First-principles data

crystal; case; method; remark; electric quadrupole coupling constant C_Q of the ²H nucleus [MHz]; electric-field-gradient (EFG) asymmetry η
low-density a-InGaZnO4 model with ρ = 5.53 g·cm⁻³; "H atom (neighbours In at 1.94 Å (which has 4 O), In at 1.97 Å (5 O), In at 2.18 Å (4 O); nearest O at 2.46 and 2.47 Å) at an O vacancy holding one H (charge -1; as H on metal; the missing O was bonded to 3 In and 1 Zn; nearest metals In at 1.7 Å, Zn at 2.0 Å, In at 2.5 Å, In at 2.7 Å and In at 2.8 Å)"; LAK on r²SCAN geometries; "such values missed their lab check, which had only other elements; a learned potential made the glass; it may ionize in a larger cell; metals trap two of the electrons, and in HSE06 such forms are almost never as stable as charge +1; the sign means little, as η is near 1"; 0.024; 0.92
In-Ga-Zn oxide (amorphous, 4:1:1 metal atomic ratio); "H atom (of a hydroxyl; nearest O at 0.983 and 1.72 Å; its O has In at 2.19 Å (which has 6 O), In at 2.20 Å (6 O)) at interstitial H (charge +1; as a hydroxyl; nearest metals In at 2.4 Å, In at 2.8 Å, In at 2.8 Å, In at 2.9 Å and Ga at 3.0 Å)"; LAK on r²SCAN geometries; "such values missed their lab check, which had only other elements; a learned potential made the glass"; 0.239; 0.09